Computed values

According to DFT (r2SCAN), an O atom (bonded to 1 In and 3 Zn; 3.27 Å from the defect) at an O vacancy holding one H (charge +1; as H on metal; the missing O was bonded to 1 In and 2 Zn; nearest metals Zn at 1.9 Å, In at 2.1 Å, Zn at 2.4 Å, Zn at 3.0 Å and Zn at 3.0 Å) in amorphous 1:3:6 indium-gallium-zinc oxide (remark: such values missed their lab check; a learned potential made the glass) has a quadrupole coupling C_Q of ¹⁷O of 1.80 MHz and a field-gradient asymmetry η of 0.58.

According to r2SCAN+rVV10, tris(tert-butoxy)(hydroxy)silane adsorbed on methylated a-SiO2 representing SiOCH, with surface densities of 2.8 nm⁻² for Si-CH3 and 1.4 nm⁻² for OH (1.45 nm² cell) (remark: one patch of a glass that a learned potential made; the slab may have a lower form) has a change in the cell's dipole moment on adsorption (positive if its positive end points outward) of 0.18 e Å, a zero-point correction to the adsorption energy of 0.06 eV and a harmonic entropy of adsorption (250 °C, 1 bar) of -230 J/(mol K).

At the ωB97M-V//ωB97X-D3(BJ) level, the gas-phase dissociative ionization e⁻ + GeCl3(NEtMe) → GeCl3⁺ + NEtMe + 2 e⁻ (remark: not checked against measurements) shows a thermochemical threshold energy at 0 K of 11.52 eV.

At the ωB97X-D3(BJ) level, gaseous InCl3(OMe2)⁺ (doublet, cation of: trichloro(dimethyl ether)indium) shows a largest Cl-In-O angle of 108 degrees.

According to ωB97M(2)//PBE0-D3(BJ), the gas-phase reaction Al(iPr-amd)(C2H5)2 → Al(CH3CH(CH3)NC(CH2)NCH(CH3)CH3)(C2H5) + C2H6 (iPr-amd: N,N'-diisopropylacetamidinate) (remark: the same calculation in ωB97M-V missed its lab check on main-group barriers) has an activation enthalpy at 298 K (one step) of 255.7 kJ/mol.

At the ωB97M-V without VV10//ωB97X-D3(BJ) level, gaseous RuH2(CO)3 (name: tricarbonyldihydridoruthenium) (remark: not checked against measurements) shows a mean static electronic polarizability of 12.5 Å³.

At the binary-encounter-Bethe (BEB) theory on Hartree-Fock orbitals with an ωB97M-V threshold level, gaseous Mo(CO)5(N2) (name: pentacarbonyl(dinitrogen)molybdenum) (remark: not checked against measurements; its ionization threshold is unsure; Hartree-Fock's electronic state may differ from DFT's) shows a total electron-impact ionization cross section at 70 eV of 20.0 Å², a total electron-impact ionization cross section at 100 eV of 20.4 Å², a total electron-impact ionization cross section at 200 eV of 17.4 Å², a total electron-impact ionization cross section at 500 eV of 10.8 Å² and a total electron-impact ionization cross section at 1000 eV of 6.71 Å².

According to r2SCAN on HSE06 geometries, the O-vacancy pair (O_i–V_Si) in beta-silicon nitride [P63/m] (charge -3, spin 1/2, about Cs symmetry) has a net spin on all the N atoms of 0.39 electrons, a net spin on all the O atoms of 0.57 electrons and a net spin on all the Si atoms of 0.04 electrons.